| Compound | Symmetry | Case | Theory | Remark | Result |
|---|---|---|---|---|---|
| amorphous In2O3 | - | In atom (with a share of the trapped electrons; neighbours O at 2.16, 2.17, 2.26 and 2.28 Å; nearest metal In at 2.93 Å; 3.53 Å from the defect) at interstitial H (charge -1; as a hydroxyl; nearest metals In at 2.6 Å, In at 2.7 Å, In at 3.0 Å, In at 3.2 Å and In at 3.2 Å) | HSE06 ΔSCF on r2SCAN geometries | not checked against measurements; a learned potential made the glass; it may ionize in a larger cell; metals trap two of the electrons, and in HSE06 such forms are almost never as stable as charge +1; includes a lasting rearrangement of the glass; without the cell's charged background, about 0.2 eV higher per unit of positive charge | ΔBE(In 3d) relative to the In mean in the defect-free film -0.28 eV |
| non-crystalline In–Ga–Zn oxide with [In]:[Ga]:[Zn] = 10:1:1 | - | In atom (with a share of the trapped electrons; neighbours O at 2.08, 2.16, 2.30 and 2.34 Å; nearest metal Ga at 3.25 Å; 1.74 Å from the defect) at an O vacancy (charge 0; the missing O was bonded to 4 In; nearest metals In at 1.7 Å, In at 2.3 Å, In at 2.6 Å, In at 2.7 Å and Ga at 3.4 Å) | LAK ΔSCF on r2SCAN geometries | not checked against measurements; a learned potential made the glass; it may ionize in a larger cell | ΔBE(In 3d) relative to the In mean in the defect-free film -0.82 eV |
| amorphous InGaZnO4 | - | In atom (with a share of the trapped electrons; neighbours O at 2.17, 2.20, 2.22 and 2.25 Å; nearest metal In at 2.84 Å; 2.03 Å from the defect) at an O vacancy (charge 0; the missing O was bonded to 2 In, 1 Ga and 1 Zn; nearest metals In at 2.0 Å, In at 2.1 Å, Ga at 2.4 Å, Zn at 2.4 Å and In at 3.2 Å) | HSE06 ΔSCF on r2SCAN geometries | not checked against measurements; a learned potential made the glass | ΔBE(In 3d) relative to the In mean in the defect-free film -0.36 eV |
| non-crystalline In–Ga–Zn oxide with [In]:[Ga]:[Zn] = 2:3:1 | - | In atom (with a share of the trapped electrons; neighbours O at 2.13, 2.19, 2.21 and 2.34 Å; nearest metal Ga at 2.72 Å; 2.93 Å from the defect) at interstitial H (charge -1; as a hydroxyl; nearest metals Zn at 2.4 Å, In at 2.5 Å, In at 2.5 Å, In at 2.6 Å and In at 2.9 Å) | HSE06 ΔSCF on r2SCAN geometries | not checked against measurements; a learned potential made the glass; metals trap two of the electrons, and in HSE06 such forms are almost never as stable as charge +1; includes a lasting rearrangement of the glass; without the cell's charged background, about 0.2 eV higher per unit of positive charge | ΔBE(In 3d) relative to the In mean in the defect-free film -0.39 eV |
| a-In-Zn-O (cation ratio In:Zn = 5:1) | - | In atom (neighbours O at 2.14, 2.16, 2.17, 2.25, 2.25 and 2.29 Å; nearest metal In at 3.08 Å; 2.72 Å from the defect) at interstitial H (charge +1; as a hydroxyl; nearest metals In at 2.6 Å, In at 2.7 Å, In at 2.7 Å, In at 2.8 Å and In at 3.0 Å) | HSE06 ΔSCF on r2SCAN geometries | not checked against measurements; a learned potential made the glass; without the cell's charged background, about 0.2 eV higher per unit of positive charge | ΔBE(In 3d) relative to the In mean in the defect-free film 0.37 eV |
| non-crystalline In–Ga–Zn oxide with [In]:[Ga]:[Zn] = 3:1:1 | - | In atom (neighbours O at 2.08, 2.20, 2.22, 2.25 and 2.46 Å; H at 1.79 Å; nearest metal Zn at 2.87 Å; 1.79 Å from the defect) at interstitial H (charge -1; as H on metal; nearest metals In at 1.8 Å, Zn at 1.9 Å, Ga at 2.7 Å, In at 2.9 Å and In at 3.3 Å) | r2SCAN ΔSCF | not checked against measurements; a learned potential made the glass; usually not the lowest form at this charge; without the cell's charged background, about 0.2 eV higher per unit of positive charge | ΔBE(In 3d) relative to the In mean in the defect-free film -0.33 eV |
| amorphous In-Ga oxide (In:Ga = 1:1) | - | In atom (with a share of the trapped electrons; neighbours O at 2.20, 2.21, 2.24, 2.40 and 2.54 Å; nearest metal Ga at 2.70 Å; 1.65 Å from the defect) at an O vacancy (charge 0; the missing O was bonded to 1 In and 2 Ga; nearest metals Ga at 1.6 Å, In at 1.6 Å, Ga at 2.7 Å, Ga at 3.0 Å and In at 3.2 Å) | HSE06 ΔSCF on r2SCAN geometries | not checked against measurements; a learned potential made the glass | ΔBE(In 3d) relative to the In mean in the defect-free film -0.51 eV |
| non-crystalline In–Ga–Zn oxide with [In]:[Ga]:[Zn] = 5:1:3 | - | In atom (with a share of the trapped electrons; neighbours O at 2.07, 2.22, 2.23, 2.36 and 2.42 Å; nearest metal In at 3.01 Å; 2.06 Å from the defect) at an O vacancy (charge 0; the missing O was bonded to 4 In; nearest metals In at 1.7 Å, In at 1.9 Å, In at 2.1 Å, In at 2.6 Å and Zn at 3.2 Å) | r2SCAN ΔSCF | not checked against measurements; a learned potential made the glass; it may ionize in a larger cell | ΔBE(In 3d) relative to the In mean in the defect-free film -0.28 eV |
| non-crystalline In–Ga–Zn oxide with [In]:[Ga]:[Zn] = 2:1:2 | - | In atom (neighbours O at 2.03, 2.19, 2.23, 2.33 and 2.42 Å; H at 1.88 Å; nearest metal Ga at 2.96 Å; 1.88 Å from the defect) at an O vacancy holding one H (charge -1; as H on metal; the missing O was bonded to 3 In and 1 Ga; nearest metals Ga at 1.6 Å, In at 2.2 Å, In at 2.4 Å, In at 2.5 Å and Ga at 3.4 Å) | HSE06 ΔSCF on r2SCAN geometries | not checked against measurements; a learned potential made the glass; the structure isn't a minimum in HSE06; it may ionize in a larger cell; metals trap two of the electrons, and in HSE06 such forms are almost never as stable as charge +1; without the cell's charged background, about 0.2 eV higher per unit of positive charge | ΔBE(In 3d) relative to the In mean in the defect-free film -0.09 eV |
| non-crystalline In–Ga–Zn oxide with [In]:[Ga]:[Zn] = 3:1:2 | - | In atom (neighbours O at 2.08, 2.09, 2.12, 2.14, 2.26 and 2.27 Å; nearest metal In at 3.13 Å; 2.58 Å from the defect) at interstitial H (charge +1; as a hydroxyl; nearest metals In at 2.4 Å, In at 2.6 Å, In at 2.8 Å, In at 2.9 Å and In at 3.4 Å) | LAK ΔSCF on r2SCAN geometries | not checked against measurements; a learned potential made the glass; without the cell's charged background, about 0.2 eV higher per unit of positive charge | ΔBE(In 3d) relative to the In mean in the defect-free film -0.36 eV |
| a-In-Ga-O (cation ratio In:Ga = 3:1) | - | metal atom (of those within 4 Å) whose 1s level changes most at interstitial H (charge +1) | HSE06 ΔSCF on r2SCAN geometries | not checked against measurements; a learned potential made the glass; without the cell's charged background, about 0.2 eV higher per unit of positive charge; some sites include a lasting rearrangement of the glass | In 3d XPS binding-energy shift from the element's average in the defect-free film (mean over 12 In-occupied sites) 0.16 eV; ΔEB(In 3d) relative to the In average in the defect-free film (minimum of 12 In sites) -0.46 eV; maximum ΔEB(In 3d) over 12 In-occupied sites, referenced to the mean for In in the defect-free film 0.71 eV; mean In 3d core-level binding-energy shift over the 4 sites bonded to 5 O (relative to the In mean in the defect-free film) 0.29 eV; mean In 3d core-level binding-energy shift over the 7 sites bonded to 6 O (relative to the In mean in the defect-free film) 0.11 eV |
| amorphous In-Zn oxide (In:Zn = 1:5) | - | In atom (with a share of the trapped electrons; neighbours O at 2.19, 2.22, 2.26 and 2.26 Å; nearest metal Zn at 2.78 Å; 1.53 Å from the defect) at an O vacancy (charge 0; the missing O was bonded to 3 In and 2 Zn; nearest metals In at 1.5 Å, Zn at 2.2 Å, Zn at 2.3 Å, In at 2.6 Å and In at 2.6 Å) | LAK ΔSCF on r2SCAN geometries | not checked against measurements; a learned potential made the glass | ΔBE(In 3d) relative to the In mean in the defect-free film -0.47 eV |
| non-crystalline In–Ga–Zn oxide with [In]:[Ga]:[Zn] = 2:2:1 | - | In atom (with a share of the trapped electrons; neighbours O at 2.13, 2.22 and 2.32 Å; nearest metal In at 2.77 Å; 4.4 Å from the defect) at interstitial H (charge -1; as a hydroxyl; nearest metals In at 2.5 Å, In at 2.7 Å, Ga at 2.8 Å, In at 2.8 Å and In at 2.9 Å) | r2SCAN ΔSCF | not checked against measurements; a learned potential made the glass; metals trap two of the electrons, and in HSE06 such forms are almost never as stable as charge +1; without the cell's charged background, about 0.2 eV higher per unit of positive charge | ΔBE(In 3d) relative to the In mean in the defect-free film -0.02 eV |
| non-crystalline In–Ga–Zn oxide with [In]:[Ga]:[Zn] = 1:2:1 | - | In atom (neighbours O at 2.15, 2.15, 2.17, 2.18 and 2.18 Å; nearest metal Zn at 2.90 Å), quenched structure 4, no defects | r2SCAN ΔSCF | not checked against measurements; a learned potential made the glass | ΔBE(In 3d) relative to the In mean in the defect-free film 0.59 eV |
| non-crystalline In–Ga–Zn oxide with [In]:[Ga]:[Zn] = 1:3:2 | - | In atom (neighbours O at 2.03, 2.08, 2.10, 2.19 and 2.40 Å; nearest metal Ga at 2.93 Å), quenched structure 1, no defects | r2SCAN ΔSCF | not checked against measurements; a learned potential made the glass | ΔBE(In 3d) relative to the In mean in the defect-free film -0.11 eV |
| a-In-Zn-O (cation ratio In:Zn = 1:1) | - | In atom (neighbours O at 2.15, 2.17, 2.19 and 2.24 Å; H at 1.80 Å; nearest metal Zn at 2.96 Å; 1.8 Å from the defect) at interstitial H (charge -1; as H on metal; nearest metals In at 1.8 Å, Zn at 2.3 Å, Zn at 2.7 Å, Zn at 2.9 Å and Zn at 3.0 Å) | r2SCAN ΔSCF | not checked against measurements; a learned potential made the glass; usually not the lowest form at this charge; includes a lasting rearrangement of the glass; without the cell's charged background, about 0.2 eV higher per unit of positive charge | ΔBE(In 3d) relative to the In mean in the defect-free film -0.29 eV |
| a-In-Ga-O (cation ratio In:Ga = 2:1) | - | In atom (neighbours O at 2.05, 2.09, 2.12, 2.20 and 2.22 Å; nearest metal Ga at 3.10 Å), quenched structure 2, no defects | HSE06 ΔSCF on r2SCAN geometries | not checked against measurements; a learned potential made the glass | ΔBE(In 3d) relative to the In mean in the defect-free film -0.01 eV |
| zinc-blende InP | F-43m | P on In's site, charge 0, atom: In with 4 P at 2.52 to 2.58 Å, 4.1 Å from the defect | HSE06 ΔSCF on r2SCAN geometries | such values missed their lab check, which had only other elements; one k-point can split like atoms by about 0.3 eV | In 3d core-level shift relative to the perfect crystal -0.26 eV |
| amorphous InGaZnO4 capped with amorphous SiO2 | - | In atom (bonded to 4 O at 2.09 to 2.15 Å and 1 F at 2.10 Å; bonded to the added F; 0.8 Å into the amorphous InGaZnO4 from the interface) at an O vacancy with added 2 F (charge 0; 1.3 Å into the amorphous InGaZnO4 from the interface) in a stack | HSE06 ΔSCF | atoms' shifts narrowly missed their lab check; one small model of the interface | In 3d core-level shift relative to the same atom in the defect-free structure 0.41 eV |
| amorphous HfO2 on amorphous In3GaZn2O8 | - | In atom (bonded to 5 O at 2.05 to 2.20 Å; 5.2 Å into the amorphous In3GaZn2O8 from the interface) in a stack | HSE06 ΔSCF | atoms' shifts narrowly missed their lab check; one small model of the interface | In 3d binding energy shift relative to the average inside the amorphous In3GaZn2O8 -0.11 eV |
| non-crystalline In–Ga–Zn oxide with [In]:[Ga]:[Zn] = 3:2:1 | - | In atom (with a share of the trapped electrons; neighbours O at 2.16, 2.18, 2.21 and 2.37 Å; nearest metal In at 2.92 Å; 2.87 Å from the defect) at interstitial H (charge -1; as a hydroxyl; nearest metals Ga at 2.4 Å, In at 2.8 Å, In at 2.9 Å, In at 3.1 Å and Ga at 3.1 Å) | LAK ΔSCF on r2SCAN geometries | not checked against measurements; a learned potential made the glass; metals trap two of the electrons, and in HSE06 such forms are almost never as stable as charge +1; includes a lasting rearrangement of the glass; without the cell's charged background, about 0.2 eV higher per unit of positive charge | ΔBE(In 3d) relative to the In mean in the defect-free film -0.20 eV |
| amorphous In-Ga-Zn oxide (In:Ga:Zn = 4:1:1) | - | In atom (neighbours O at 2.06, 2.10, 2.12, 2.21 and 2.21 Å; nearest metal Ga at 3.12 Å; 2.29 Å from the defect) at an O vacancy (charge +2; the missing O was bonded to 2 In and 2 Ga; nearest metals Ga at 2.2 Å, In at 2.3 Å, In at 2.5 Å, Ga at 2.8 Å and Zn at 3.3 Å) | r2SCAN ΔSCF | not checked against measurements; a learned potential made the glass; includes a lasting rearrangement of the glass; without the cell's charged background, about 0.2 eV higher per unit of positive charge | ΔBE(In 3d) relative to the In mean in the defect-free film 0.04 eV |
| a-In-Ga-O (cation ratio In:Ga = 1:2) | - | In atom (neighbours O at 2.06, 2.06, 2.08 and 2.10 Å; nearest metal Ga at 3.09 Å; 3.54 Å from the defect) at an O vacancy (charge +2; the missing O was bonded to 4 In; nearest metals In at 2.0 Å, In at 2.2 Å, In at 2.5 Å, Ga at 3.2 Å and In at 3.5 Å) | HSE06 ΔSCF on r2SCAN geometries | not checked against measurements; a learned potential made the glass; includes a lasting rearrangement of the glass; without the cell's charged background, about 0.2 eV higher per unit of positive charge | ΔBE(In 3d) relative to the In mean in the defect-free film 0.51 eV |
| amorphous In-Zn oxide (In:Zn = 1:3) | - | In atom (with a share of the trapped electrons; neighbours O at 2.20, 2.21, 2.32 and 2.32 Å; nearest metal Zn at 2.87 Å; 1.9 Å from the defect) at an O vacancy (charge 0; the missing O was bonded to 1 In and 3 Zn; nearest metals Zn at 1.7 Å, In at 1.9 Å, Zn at 1.9 Å, Zn at 2.2 Å and Zn at 3.0 Å) | HSE06 ΔSCF on r2SCAN geometries | not checked against measurements; a learned potential made the glass; it may ionize in a larger cell | ΔBE(In 3d) relative to the In mean in the defect-free film -0.55 eV |
| non-crystalline In–Ga–Zn oxide with [In]:[Ga]:[Zn] = 1:3:6 | - | In atom (neighbours O at 2.06, 2.07, 2.13, 2.28 and 2.62 Å; nearest metal Zn at 3.10 Å; 2.89 Å from the defect) at interstitial H (charge +1; as a hydroxyl; nearest metals Zn at 2.4 Å, Zn at 2.5 Å, Zn at 2.7 Å, Ga at 2.9 Å and In at 2.9 Å) | LAK ΔSCF on r2SCAN geometries | not checked against measurements; a learned potential made the glass; without the cell's charged background, about 0.2 eV higher per unit of positive charge | ΔBE(In 3d) relative to the In mean in the defect-free film 0.70 eV |
| non-crystalline In–Ga–Zn oxide with [In]:[Ga]:[Zn] = 2:1:3 | - | In atom (with a share of the trapped electrons; neighbours O at 2.07, 2.19, 2.24 and 2.34 Å; nearest metal In at 2.98 Å; 3.42 Å from the defect) at an O vacancy holding one H (charge -1; as H on metal; the missing O was bonded to 2 In and 1 Zn; nearest metals Zn at 1.8 Å, In at 2.1 Å, In at 2.3 Å, In at 3.3 Å and In at 3.4 Å) | HSE06 ΔSCF on r2SCAN geometries | not checked against measurements; a learned potential made the glass; metals trap two of the electrons, and in HSE06 such forms are almost never as stable as charge +1; includes a lasting rearrangement of the glass; without the cell's charged background, about 0.2 eV higher per unit of positive charge | ΔBE(In 3d) relative to the In mean in the defect-free film -0.37 eV |
| a-In-Zn-O (cation ratio In:Zn = 2:1) | - | In atom (with a share of the trapped electrons; neighbours O at 2.09, 2.11 and 2.18 Å; nearest metal In at 3.06 Å; 2.81 Å from the defect) at interstitial H (charge -1; as a hydroxyl; nearest metals Zn at 2.5 Å, Zn at 2.6 Å, In at 2.6 Å, In at 2.6 Å and In at 2.8 Å) | LAK ΔSCF on r2SCAN geometries | not checked against measurements; a learned potential made the glass; it may ionize in a larger cell; metals trap two of the electrons, and in HSE06 such forms are almost never as stable as charge +1; includes a lasting rearrangement of the glass; without the cell's charged background, about 0.2 eV higher per unit of positive charge | ΔBE(In 3d) relative to the In mean in the defect-free film -0.16 eV |
| non-crystalline In–Ga–Zn oxide with [In]:[Ga]:[Zn] = 4:2:3 | - | In atom (neighbours O at 2.06, 2.09, 2.25 and 2.49 Å; H at 1.82 Å; nearest metal Zn at 3.28 Å; 1.82 Å from the defect) at interstitial H (charge -1; as H on metal; nearest metals In at 1.8 Å, In at 2.0 Å, Ga at 2.8 Å, Zn at 3.3 Å and Zn at 3.4 Å) | HSE06 ΔSCF on r2SCAN geometries | not checked against measurements; a learned potential made the glass; usually not the lowest form at this charge; includes a lasting rearrangement of the glass; without the cell's charged background, about 0.2 eV higher per unit of positive charge | ΔBE(In 3d) relative to the In mean in the defect-free film 0.23 eV |
| non-crystalline In–Ga–Zn oxide with [In]:[Ga]:[Zn] = 1:1:2 | - | In atom (with a share of the trapped electrons; neighbours O at 2.16, 2.19 and 2.20 Å; nearest metal Zn at 2.75 Å; 3.31 Å from the defect) at interstitial H (charge -1; as a hydroxyl; nearest metals Zn at 2.4 Å, Zn at 2.5 Å, Zn at 2.6 Å, In at 2.8 Å and Zn at 3.1 Å) | LAK ΔSCF on r2SCAN geometries | not checked against measurements; a learned potential made the glass; it may ionize in a larger cell; metals trap two of the electrons, and in HSE06 such forms are almost never as stable as charge +1; without the cell's charged background, about 0.2 eV higher per unit of positive charge | ΔBE(In 3d) relative to the In mean in the defect-free film -1.07 eV |
| amorphous InGa3Zn2O8 capped with amorphous Al2O3 | - | In atom (bonded to 5 O at 2.03 to 2.31 Å; 3.1 Å from the defect's centre; 2.4 Å into the amorphous InGa3Zn2O8 from the interface) at an O vacancy with added 2 H (charge +4; 0.7 Å into the amorphous InGa3Zn2O8 from the interface) in a stack | HSE06 ΔSCF | atoms' shifts narrowly missed their lab check; one small model of the interface; includes a wider rearrangement of the stack; the passivant doesn't stay bonded at the defect | In 3d core-level shift relative to the same atom in the defect-free structure 0.99 eV |
| non-crystalline In–Ga–Zn oxide with [In]:[Ga]:[Zn] = 5:1:6 | - | In atom (neighbours O at 2.09, 2.10, 2.13, 2.19 and 2.20 Å; nearest metal In at 3.00 Å), quenched structure 1, no defects | r2SCAN ΔSCF | not checked against measurements; a learned potential made the glass | ΔBE(In 3d) relative to the In mean in the defect-free film 0.16 eV |
| non-crystalline In–Ga–Zn oxide with [In]:[Ga]:[Zn] = 2:1:1 | - | nearest metal to an H on metal at an O vacancy holding one H (charge +1) | LAK ΔSCF on r2SCAN geometries | not checked against measurements; a learned potential made the glass; without the cell's charged background, about 0.2 eV higher per unit of positive charge; some sites include a lasting rearrangement of the glass | In 3d XPS binding-energy shift from the element's average in the defect-free film (mean over 7 In-occupied sites) 0.17 eV; ΔEB(In 3d) relative to the In average in the defect-free film (minimum of 7 In sites) -0.12 eV; maximum ΔEB(In 3d) over 7 In-occupied sites, referenced to the mean for In in the defect-free film 0.34 eV; Zn 2p XPS binding-energy shift from the element's average in the defect-free film (mean over 6 Zn-occupied sites) 0.44 eV; ΔEB(Zn 2p) relative to the Zn average in the defect-free film (minimum of 6 Zn sites) 0.20 eV; maximum ΔEB(Zn 2p) over 6 Zn-occupied sites, referenced to the mean for Zn in the defect-free film 0.89 eV |